First-principles data

## clean α-quartz SiO₂(0001) with siloxane-bridge termination, etch step (*O)2SiF2 + HF(g) + H2O(g) → (*O)SiF3 + *OH + H2O(g) (HF breaking the Si-O back bond, with H2O as the proton's relay; once the site has reacted with 2 HF), cell area 1.44 nm²
HSE06-D3(BJ)//r2SCAN+rVV10 with a CCSD(T) cluster correction results
remark: not checked against measurements
energy change on co-adsorbing the two unreacted molecules (negative means bound): -0.73 eV
relative energy of the separated products (separated reactants = 0): -0.25 eV
energy change on forming the adsorbed products from the separated reactants: -0.79 eV

## amorphous Si3N4 with 4.3 NH2 and 4.3 NH per nm², etch step (*N)2(*NH)Si(OH) + H2O(g) + H2O(g) → (*N)2Si(OH)2···*NH2 + H2O(g) (H2O adding across the Si-N back bond (to *NH), with a second H2O as the proton's relay), at the Si that starts bonded to O at 1.64, N at 1.71, N at 1.79 and N at 1.86 Å, 1.16 nm² cell
rev-vdW-DF2//r2SCAN+rVV10 results
remark: not checked against measurements; one patch of a glass that a learned potential made; one site of one small amorphous model; the surface is metastable, as it has a lower form
energy change on co-adsorbing the two unreacted molecules (negative means bound): -1.32 eV